CdIn3Mg2Sc6 (space group No. 12)
functional: BEEF-vdW
V/N: 23 Å³ per atom

C7Nb2Ta4Ti (space group No. 8), v_C× center (site 7 of 7), 42-atom supercell
functional: DFT-PBEsol
density of states N(E) averaged over approximately E_F ± 0.4 eV: 0.346 states/eV per atom